Computed values

According to RPBE ΔSCF on r2SCAN+rVV10 geometries, a surface Ru atom (bonded to 9 Ru, and to 2 C and Cr of the adsorbate; 0.2 Å above the adsorbate-free surface's top heavy atom; one of 3 alike) beside intact adsorbed Cr(CO)6 on clean Ru(0001) (adsorbate coverage of 0.99 per nm²) (remark: its lab check passed, but had no case like this; at best metastable, as a reacted form is lower) has an EB(Ru 3d5/2) (EF = 0, calibrated to one experimental line) of 279.73 eV and an EB(Ru 3d5/2) − EB(substrate Ru 3d5/2) of -0.26 eV.
According to PBEsol ΔSCF on r2SCAN+rVV10 geometries, a surface Ru atom (bonded to 6 Al and 4 Ru, and to N of the adsorbate; 0.1 Å above the adsorbate-free surface's top heavy atom) beside intact adsorbed EtNH2 on clean RuAl(110) surface (adsorbate coverage of 1.00 per nm²) (remark: its lab check passed, but had no case like this; its calibration, in a metal, may not carry over) has an EB(Ru 3d5/2) (EF = 0, calibrated to one experimental line) of 278.89 eV.
At the HSE06 ΔSCF on r2SCAN+rVV10 geometries level, a Ru atom (bonded to 4 O, and to O of the surface) of intact adsorbed RuO4 on clean (001) face of HfO₂ in the monoclinic phase (adsorbate coverage of 0.95 per nm²) (remark: its lab check passed, but had no case like this; the surface is metastable, as it has a lower form; its calibration, in a metal, may not carry over; a bond of the surface opens; less sure, as electrons probably drifted into a level that the hole pulls down; functionals disagree widely; less sure for a transition metal in a compound) shows a binding energy Eb of the ruthenium 3d5/2 level with respect to the vacuum level of the surface without adsorbates (calibrated to one measured line) of 292.07 eV.
According to RPBE ΔSCF on r2SCAN+rVV10 geometries, a Ru atom (in C8H10O2Ru; bonded to 6 C, and to 2 W of the surface) of the adsorbed product of the step Ru(dmbd)(CO)3 → Ru(dmbd)(CO)2* + CO* (dmbd = 2,3-dimethylbutadiene) on clean W(110) (adsorbate coverage of 0.88 per nm²) (remark: its lab check passed, but had no case like this; its calibration, in a metal, may not carry over; the product may have lower forms; less sure for a transition metal in a compound) has an EB(Ru 3d5/2) (EF = 0, calibrated to one experimental line) of 280.29 eV.